| Formula | Space group | System | Functional | Remark | Spin-spin contribution to the zero-field splitting D [MHz] | Magnitude of the zero-field splitting parameter E (spin-spin contribution only) [MHz] |
|---|---|---|---|---|---|---|
| carbon | Fd3̄m | complex of a substitutional Mg impurity and a substitutional B impurity, charge q = +1, electron spin 1, symmetry ≈ C_3v | PBEsol on HSE06 geometries | such values missed their lab check; not corrected for spin contamination | 1942 | 0.00 |